Simulation summary

We ran HSE06 ΔSCF on r2SCAN+rVV10 geometries on a C atom (in a molecule with no bond to the surface; bonded to O and 2 C; one of 2 alike) of intact adsorbed acetylacetone (enol) on α-cristobalite SiO₂(101) slab terminated by 2.4 Me3SiO and 2.4 OH groups per nm² of surface (at a coverage of 0.61/nm²) (remark: its lab check passed, but had no case like this; one of several forms of this termination; at best metastable, as a reacted form is lower) and found that its BE(C 1s) relative to E_vac of the surface prior to adsorption (single-line experimental calibration) is 292.62 eV.

When the reaction WOF4(g) + 5/3 Si3H8(g) → WSi2(s) + 2 SiF2(g) + SiO(g) + 20/3 H2(g) is calculated with ωB97M(2) with measured sublimation enthalpies and rev-vdW-DF2's formation energy of the solid (remark: the same calculation in ωB97M-V missed its lab check), the ΔH(298 K) of reaction is -1.02 eV.

We ran DFT (LDA) on Al-substituted rutile TiO₂ with interstitial hydrogen (8-f.u. supercell, 1 Al_Ti, 1 H_i) ((101) film strained to lattice-match RuO₂, minimum-energy configuration among those sampled, P1 space group, ideal rutile coordinate system) (remark: not checked against measurements; for one orientation of the dopants; undoped rutile TiO2 comes out much too soft; includes local shifts around the defects) and found that its mean polar off-centring of titanium along the a axis is 0.009 angstrom, its average polar displacement of Ti along b is 0.021 angstrom, its average Ti polar off-centering along c is 0.040 angstrom and its ionic polarization calculated from formal charges is 7.4 μC cm⁻².

We ran RPBE on S at the coincidence interface of Ir(111) with bcc Ta(110) (one solute atom per 0.77 nm², matched at 6:5 surface cells, rotated by 19.5°, Ta strained by 0.8% and -1.3%) (remark: the same calculation in r2SCAN missed its lab check; an idealized interface, with no sites tried inside the Ta; the conductor would break within itself first) and found that its ΔW_sep per solute atom (Rice-Wang), solute on the Ta fracture surface, negative for embrittlement is -4.45 eV.

We ran harmonic transition-state theory on r2SCAN+rVV10//rev-vdW-DF2 on the surface reaction IrCl₂_ads → IrCl_ads + Cl_ads on single-crystal Ir(111) (remark: the same calculation in rev-vdW-DF2 missed its lab check on barriers) and found that its log10 of the reverse rate constant in s⁻¹ at 300 °C, per site at unit coverages is 8.0.

We ran rev-vdW-DF2//r2SCAN+rVV10 on the reaction O-H* + MoO2Br2 → O-MoO2Br* + HBr on non-crystalline TiO₂ with 4.1 surface OH groups per square nanometer (1.46 nm² of surface per supercell) (remark: not checked against measurements; one patch of a glass that a learned potential made) and found that its reaction energy to the adsorbed products, relative to the separated reactants is -0.76 eV, its reaction energy from the separated reactants to the separated products is -0.38 eV and its gaseous product desorption energy is 0.38 eV.

We ran PBE0-D3(BJ) on gaseous Fe(dmae)3 (dmae: 2-dimethylaminoethoxo) and found that its energy of the quartet relative to the sextet is 58.9 kJ/mol.

When [Cu(H₂O)₄]⁺(aq) + C₂F₃O₂⁻(aq) ⇌ [Cu(C₂F₃O₂)(H₂O)₃](aq) + H₂O (ligand, in any protonation state: trifluoroacetate) is calculated with ωB97M-V/SMD//B3LYP-D4 with 12 explicit outer waters (remark: this method missed its lab check; the method's mean absolute error on like measurements is 1.8 log units), the log K for binding at 25 °C is -0.4 and the ΔrG⦵(25 °C) is 2.3 kJ/mol.